Computed values

crystal  space group  theory  result
tetragonal ordered CaCu2Sn1.5Ge0.5  No. 115  r²SCAN  ε2^inter(3 eV) 11; ε2^inter(5 eV) 6.0
orthorhombic LaY2Te3  No. 71  r2SCAN+rVV10  ε2^inter(0.5 eV) 52; ε2^inter(0.75 eV) 12; ε2^inter(1 eV) 5.7; ε2^inter(1.25 eV) 3.6; ε2^inter(1.5 eV) 3.5; ε2^inter(2 eV) 3.2
orthorhombic MoIr2Pt  No. 40  r²SCAN  ε2^inter(0.5 eV) 130; ε2^inter(0.75 eV) 72; ε2^inter(1 eV) 52; ε2^inter(1.25 eV) 42; ε2^inter(1.5 eV) 39; ε2^inter(2 eV) 41
orthorhombic Sc6Rh2Zn  No. 71  r²SCAN  ε2^inter(0.5 eV) 64; ε2^inter(0.75 eV) 52; ε2^inter(1 eV) 46; ε2^inter(1.25 eV) 33; ε2^inter(1.5 eV) 26; ε2^inter(2 eV) 19
tetragonal NbCuIn2  No. 123  r²SCAN  ε2^inter(3 eV) 14; ε2^inter(5 eV) 15
monoclinic La4BiAsSe2  No. 10  r2SCAN+rVV10  ε2^inter(0.5 eV) 13; ε2^inter(0.75 eV) 5.8; ε2^inter(1 eV) 2.7; ε2^inter(1.25 eV) 1.4; ε2^inter(1.5 eV) 1.2; ε2^inter(2 eV) 4.3
tetragonal Y2AuAl  No. 123  r²SCAN  ε2^inter(3 eV) 12; ε2^inter(5 eV) 5.2
orthorhombic La3Ir2Zn3  No. 63  r²SCAN  ε2^inter(3 eV) 14; ε2^inter(5 eV) 6.0
cubic Sr2AgIn  No. 225  r²SCAN  ε2^inter(0.5 eV) 79; ε2^inter(0.75 eV) 18; ε2^inter(1 eV) 8.6; ε2^inter(1.25 eV) 6.3; ε2^inter(1.5 eV) 6.2; ε2^inter(2 eV) 9.8
cubic NiPtCuSn  No. 216  r²SCAN  ε2^inter(3 eV) 7.8; ε2^inter(5 eV) 9.3
orthorhombic Fe5Co3  No. 65  r²SCAN  ε2^inter(3 eV) 18; ε2^inter(5 eV) 5.4
orthorhombic Ca2Zn5In  No. 63  r²SCAN  ε2^inter(3 eV) 9.2; ε2^inter(5 eV) 4.4
Pd6Al2P  P-62m  r²SCAN  ε2^inter(0.5 eV) 48; ε2^inter(0.75 eV) 41; ε2^inter(1 eV) 22; ε2^inter(1.25 eV) 16; ε2^inter(1.5 eV) 15; ε2^inter(2 eV) 27
Ba2MgRuO6  Fm-3m  r²SCAN  ε2^inter(0.5 eV) 1.6; ε2^inter(0.75 eV) 0.22; ε2^inter(1 eV) 0.23; ε2^inter(1.25 eV) 0.83; ε2^inter(1.5 eV) 1.1; ε2^inter(2 eV) 8.2
rhombohedral La2Y  No. 166  r²SCAN  ε2^inter(3 eV) 8.3; ε2^inter(5 eV) 3.1
orthorhombic TaPt2  No. 63  r²SCAN  ε2^inter(0.5 eV) 3.4; ε2^inter(0.75 eV) 3.0; ε2^inter(1 eV) 9.2; ε2^inter(1.25 eV) 10; ε2^inter(1.5 eV) 8.5; ε2^inter(2 eV) 15
tetragonal Ti4CrTc5  No. 123  r²SCAN  ε2^inter(0.5 eV) 58; ε2^inter(0.75 eV) 48; ε2^inter(1 eV) 44; ε2^inter(1.25 eV) 39; ε2^inter(1.5 eV) 34; ε2^inter(2 eV) 23
monoclinic Li2Ag2Al  No. 12  r²SCAN  ε2^inter(3 eV) 1.7; ε2^inter(5 eV) 4.6
rhombohedral Hf2Ni3Zn2  No. 166  r²SCAN  ε2^inter(0.5 eV) 47; ε2^inter(0.75 eV) 43; ε2^inter(1 eV) 37; ε2^inter(1.25 eV) 29; ε2^inter(1.5 eV) 29; ε2^inter(2 eV) 21
trigonal Cu2Al3  No. 164  r²SCAN  ε2^inter(0.5 eV) 9.0; ε2^inter(0.75 eV) 13; ε2^inter(1 eV) 31; ε2^inter(1.25 eV) 29; ε2^inter(1.5 eV) 32; ε2^inter(2 eV) 25
monoclinic Ag5Au6Zn  No. 12  r²SCAN  ε2^inter(3 eV) 5.5; ε2^inter(5 eV) 4.3
orthorhombic ScZrPt2  No. 63  r²SCAN  ε2^inter(0.5 eV) 54; ε2^inter(0.75 eV) 41; ε2^inter(1 eV) 36; ε2^inter(1.25 eV) 32; ε2^inter(1.5 eV) 31; ε2^inter(2 eV) 16
CuAu8Ga2  C2/m  r²SCAN  ε2^inter(3 eV) 9.7; ε2^inter(5 eV) 5.4
Sc6As5Te  C2/m  r²SCAN  ε2^inter(0.5 eV) 0.51; ε2^inter(0.75 eV) 1.5; ε2^inter(1 eV) 4.1; ε2^inter(1.25 eV) 8.2; ε2^inter(1.5 eV) 9.7; ε2^inter(2 eV) 11